Computed values

Cl on O's site next to Nb on Zr's site in monoclinic ZrO2 [P21/c] (charge -1, spin 1/2, on the O site with 3 Zr at a mean 2.09 Å, about C1 symmetry, nucleus: O with 3 Zr at 2.05 to 2.16 Å, 3.42 Å from the atom with the most spin) was studied in r2SCAN on HSE06 geometries, where its ¹⁷O quadrupole coupling constant equals -0.48 MHz and its Voronoi spin population of the atom equals 0.019 electrons.
Within r2SCAN on HSE06 geometries, the Lu$_\text{Hf}$–Ta$_\text{Hf}$ pair in monoclinic HfO$_{2}$ (charge +1, spin 1/2, about C1 symmetry, nucleus: O with 1 Ta at 1.91 Å, 1 Hf at 2.19 Å and 1 Lu at 2.20 Å, 2.85 Å from the atom with the most spin) is found to have a ¹⁷O quadrupole coupling constant of 0.88 MHz and a Voronoi spin population of the atom of 0.036 electrons.